Simulation summary

C₄H₄BrCuO₄PS (space group #14); r²SCAN+rVV10; Vzz(Cu): -12.2 ×10²¹ V/m²; quadrupole asymmetry parameter for copper: 0.49; magnitude of the Cu quadrupole coupling constant: 65.0 MHz; highest nuclear quadrupole resonance frequency of copper: 33.8 MHz; Vzz(P): -0.81 ×10²¹ V/m²; quadrupole asymmetry parameter for phosphorus: 0.65
HfCuGa (space group P-6m2); r²SCAN; shortest Cu–Ga distance: 2.43 Å; shortest Hf–Cu distance: 2.74 Å; shortest Hf–Ga distance: 2.81 Å
SrNiF6 (space group R-3m); r²SCAN+U; conduction-band effective mass: 3.40 m_e
ZrMn6Ga6 (space group Imm2); r²SCAN; largest local spin moment inside an integration sphere: 3.26 Bohr magnetons; E(best non-AM order) − E(best AM order): -53 meV per magnetic atom
Cr-Rh-Cu compound CrRh₅Cu₂ (space group #139); r²SCAN; per-atom electron population of the occupied Cr(3d) states: 4.9; centroid of the occupied Cr 3d PDOS (EF = 0): -2.34 eV; per-atom electron population of the occupied Rh(4d) states: 8.3; centroid of the occupied Rh 4d PDOS (EF = 0): -2.88 eV; per-atom electron population of the occupied Cu(3d) states: 9.7; centroid of the occupied Cu 3d PDOS (EF = 0): -2.71 eV
rubidium silver platinum bromide RbAgPtBr₆ (space group #149); r²SCAN+rVV10; shortest Pt–Br distance: 2.48 Å; shortest Ag–Br distance: 2.84 Å; shortest Rb–Br distance: 3.36 Å
Mo-Ni-Al compound Mo₁₂NiAl₃ (space group #47); r²SCAN; ρλ along the worst axis: 40.6 ×10⁻¹⁶ Ω m²
barium aluminum neptunium oxide BaAlNpO₆ (space group #149); r²SCAN; effective mass of holes in the a–b plane: 4.7 m_e; hole mass parallel to the c-axis: 2.9 m_e